DFT results

Compound & Symmetry & Functional & Remark & Result & observed \\
\hline
rhombohedral Ba$_{2}$NF(10-14) with a 3C-Ag(100) overlayer & - & r2SCAN+rVV10 & this method failed a lab check: work of separation & work of separation 0.938 J/m² & - \\
YMgGa & P-62m & r²SCAN & - & energy given off on taking up solid Mg 0.00 eV per Mg atom; mass that the first step takes up as Mg 0.0 % & - \\
film of tetragonal Sr$_{4}$P$_{2}$O(001) on cubic Si(111), fit 2 & - & r2SCAN+rVV10 with HSE06 band edges & - & valence offset (film less substrate) -1.04 eV; conduction offset (film less substrate) -0.250 eV & - \\
Pm-3m BaZrO3(100) on C2/m BiSe2(100) & - & r2SCAN+rVV10 & - & work of separation 0.814 J/m²; shortest distance across 2.40 Å; interface dipole -0.932 eV & - \\
GaTe monolayer/NbS$_{2}$ & - & r2SCAN+rVV10 with HSE06 band edges & this method failed a lab check: a barrier's change between two contacts, against spectra & electron barrier 1.76 eV; hole barrier 0.362 eV & - \\
P-4m2 InGaAs2(100) [zincblende (110)] on F-43m InP(110) & - & r2SCAN+rVV10 & - & work of separation 1.64 J/m²; shortest distance across 2.37 Å; interface dipole 0.0937 eV & - \\
CrY on amorphous HfO2 & - & r²SCAN & a learned potential made the glass; this method failed a lab check: effective work function on HfO₂ & effective work function 3.28 eV & - \\
hexagonal WSe$_{2}$(0001) with an orthorhombic Ca$_{3}$SiO(110) overlayer & - & r2SCAN+rVV10 & - & work of separation 0.555 J/m²; shortest distance across 3.01 Å; interface dipole -1.29 eV & - \\
cubic SrTiO$_{3}$(100) with an orthorhombic Ba$_{2}$PdF$_{6}$(100) overlayer & - & r2SCAN+rVV10 & - & work of separation 1.48 J/m²; shortest distance across 1.97 Å; interface dipole -0.287 eV & - \\
amorphous SiO$_{2}$–HfO$_{2}$ dielectric stack incorporating a layer of In–Lu–O with cation fractions of 75% In and 25% Lu & - & r²SCAN & a learned potential made the glass & threshold shift -0.205 V; added thickness 2.39 Å; energy per cation from its crystalline oxide 0.345 eV & - \\
zinc-blende CdS & F-43m & HSE & - & calculated least direct gap 2.14 eV & band gap 2.42 eV (sphalerite, 298 K) \\
hexagonal ZnO(11-20) with a tetragonal ZnGeP$_{2}$(100) overlayer & - & r2SCAN+rVV10 & - & work of separation 1.52 J/m²; shortest distance across 1.79 Å; interface dipole -0.655 eV & - \\
Pmn21 Cu2CdSiSe4(110) on Pmn21 Ag3PS4(110) & - & r2SCAN+rVV10 with HSE06 band edges & - & valence offset (film less substrate) 0.740 eV; conduction offset (film less substrate) 0.0176 eV & - \\
film of rhombohedral NaLuS$_{2}$(10-14) on tetragonal CuGaSe$_{2}$(110), fit 3 & - & r2SCAN+rVV10 with HSE06 band edges & - & valence offset (film less substrate) -1.59 eV; conduction offset (film less substrate) 0.290 eV & - \\
orthorhombic CoAsS(010) with a face-centered cubic Pt(100) overlayer & - & r2SCAN+rVV10 & - & shortest distance across 2.23 Å; interface dipole 0.507 eV & - \\
2D heterostructure PtTe$_{2}$/WTeSe & - & r2SCAN+rVV10 with HSE06 band edges & this method failed a lab check: barrier for holes & hole barrier from the lower sheet into the upper -0.799 eV & - \\
Pnma Co2Si(001) on Fm-3m TiN(100) & - & r2SCAN+rVV10 & - & work of separation 2.37 J/m²; shortest distance across 1.89 Å; contact potential 2.02 eV & - \\
film of orthorhombic Na$_{2}$PtO$_{2}$(010) on trigonal Si$_{3}$N$_{4}$(10-10), fit 2 & - & r2SCAN+rVV10 with HSE06 band edges & - & valence offset (film less substrate) 0.186 eV; conduction offset (film less substrate) -2.77 eV & - \\
orthorhombic Na$_{2}$PtO$_{2}$(001) with a tetragonal BaZrN$_{2}$(001) overlayer, fit 2 & - & r2SCAN+rVV10 & - & work of separation 0.738 J/m²; shortest distance across 2.44 Å; interface dipole -0.00951 eV & - \\
cubic TiN(100) on top of orthorhombic TcP$_{3}$(100) & - & r2SCAN+rVV10 with HSE06 band edges & this method failed a lab check: a barrier's change between two metals on one substrate & electron barrier 0.181 eV; hole barrier 0.769 eV & - \\
amorphous SiO$_{2}$–HfO$_{2}$ dielectric stack incorporating a layer of B–V–O with cation fractions of 75% B and 25% V & - & r²SCAN & a learned potential made the glass & threshold shift -0.176 V; added thickness 2.62 Å; energy per cation from its crystalline oxide 0.068 eV & - \\
cubic Si(110) with a cubic antiperovskite Sr$_{3}$BiN(110) overlayer, fit 4 & - & r2SCAN+rVV10 & - & work of separation 1.31 J/m²; shortest distance across 1.73 Å; interface dipole -3.06 eV & - \\
Fm-3m Cu(111) on Cmcm SnSe(010) & - & r2SCAN+rVV10 & this method failed a lab check: work of separation & work of separation 1.13 J/m² & - \\
orthorhombic Y$_{3}$Ge$_{4}$(001) on top of tetragonal InGaP$_{2}$(100) [zincblende (110)] & - & r2SCAN+rVV10 with HSE06 band edges & this method failed a lab check: a barrier's change between two metals on one substrate & electron barrier 1.11 eV; hole barrier 0.672 eV & - \\